Na4MgGe2Se6 in C2 was studied in r2SCAN meta-GGA, where its mean Bader basin volume (Na) equals 10.0 Å³, its mean Bader basin volume (Mg) equals 6.5 Å³, its mean Bader basin volume (Ge) equals 16.3 Å³ and its mean Bader basin volume (Se) equals 39.4 Å³.

Ti2RuIr in P4/mmm was studied in r2SCAN meta-GGA, where its field gradient Vzz (Ti) equals 0.55 ×10²¹ V/m², its field gradient's asymmetry (Ti) equals 0.82, its quadrupole coupling size (Ti) equals 3.31 MHz, its highest NQR line (Ti) equals 0.658 MHz, its field gradient Vzz (Ru) equals 2.10 ×10²¹ V/m² and its field gradient's asymmetry (Ru) equals 0.00.